CoMnNi [I4mm, tetragonal] was studied in r2SCAN, where its density of states within about 0.4 eV of the Fermi level equals 1.032 states/eV per atom and its largest spin moment on one atom equals 3.094 μB. Mo5N6W [C2/m, monoclinic] was studied in LDA, where its density of states within about 0.4 eV of the Fermi level equals 0.463 states/eV per atom. O8Ru2TiW [P2/m, monoclinic] (+0.75% uniaxial strain along [001]) was studied in PBEsol, where its density of states within about 0.4 eV of the Fermi level equals 0.516 states/eV per atom, its energy relative to the unstrained cell equals 0.223 meV/atom and its uniaxial stress, positive in tension equals 0.907 GPa. Ge2HfSi6Ti3 [P2, monoclinic] (+0.75% biaxial strain in the (001) plane) was studied in PBE, where its density of states within about 0.4 eV of the Fermi level equals 0.366 states/eV per atom, its energy relative to the unstrained cell equals 1.327 meV/atom and its mean in-plane stress, positive in tension equals 2.079 GPa. Within r²SCAN+SOC, Mo2SeTe7W2 [Pm, monoclinic] is found to have a density of states within about 0.4 eV of the Fermi level of 0.248 states/eV per atom. Within SCAN, HfMoN2 [P3m1, trigonal] is found to have a density of states within about 0.4 eV of the Fermi level of 0.348 states/eV per atom. simple cubic elemental tin (at 0.5 GPa) was studied in PBE, where its density of states within about 0.4 eV of the Fermi level equals 0.597 states/eV per atom. FeNi2Pt3 [P2/m, monoclinic] was studied in WC, where its density of states within about 0.4 eV of the Fermi level equals 1.218 states/eV per atom, its spin polarisation near the Fermi level equals -30.10 % and its largest spin moment on one atom equals 2.936 μB.